First-principles data

Q: What does DFT (r2SCAN) give for the (110) face of Ni9Mn7 (I4/mmm)?
A: The surface energy σ is 2.45 J/m^2.

Task: estimate the r2SCAN+rVV10 result for Al4Te2Se3 (C2/m).
Answer: shear modulus G 31 GPa and Young's modulus E 80 GPa

Task: estimate the DFT (r2SCAN) result for the (100) face of TaNiO4 (I4_1md).
Answer: IP 7.44 eV

Q: What does DFT-PBEsol give for Sc3MgIn4 (I4/mmm) (remark: the magnetic order is undecided)?
A: The largest atomic magnetic moment is 0.25 μ_B, the μ_0M_s is 0.04 T, the Fermi-level spin polarization magnitude is 18 % and the energetic preference for ferromagnetism over the lowest-lying alternative ordering is 0.0 meV per magnetic atom.

Task: estimate the r2SCAN+rVV10 result for N3H (Cc).
Answer: V/N 11.4 A^3/atom

Task: estimate the r2SCAN's bands fitted to HSE06's (with spin-orbit coupling) result for wurtzite LaN (P6_3mc).
Answer: E_CBM − E_VBM of the bands used (HSE06+SOC) 2.16 eV

Q: What does Meep, on r2SCAN with the gap of HSE06 give for K3LiIrO4 (C2/c)?
A: The wire-grid polarizer extinction ratio at 365 nm is 0.8 dB and the optical transmission through the wire-grid polarizer (WGP) at 365 nm is 93 %.

Task: estimate the DFT (r2SCAN) result for BiLi2Na (Fm-3m).
Answer: EPC constant λ at an n-type doping level of 0.1 electrons/atom (r2SCAN) 0.45, α²F-weighted log-average phonon energy from r2SCAN with 0.1 excess electrons per atom 11.9 meV, anisotropic Tc at a doping of 0.1 electrons per atom (r2SCAN) 1.3 K and r2SCAN-calculated critical temperature for superconductivity at an electron doping level of 0.1 per atom 0.8 K